Mg2ZnO3 (space group P4/nmm), +3% uniaxial deformation along [100]
functional: r2SCAN
calculated energy gap: 2.99 eV

Ag2GaAlO4 (space group Pmma)
functional: HSE06
calculated energy gap: 2.44 eV

Rb2InBiI6 (space group R-3), -1.2% biaxial strain in the (11-20) plane
functional: r2SCAN
calculated energy gap: 1.16 eV

Ni6Au3ZnCu2 (space group C2/m)
functional: mBEEF
calculated energy gap: 0.00 eV